compound & space group & system & theory & result \\
\hline
Sc2NbZn & P4/mmm, tetragonal & (110) surface plane, 6.5 Å thick film & BLYP & density of states within about 0.2 eV of the Fermi energy 1.081 states/eV per atom \\
Sr5Al5Sn & P-6m2, hexagonal & neutral vacancy on the strontium sublattice (V_Sr) (16-fold site), 44 atoms per supercell & r2SCAN & density of states within about 0.4 eV of the Fermi energy 0.429 states/eV per atom \\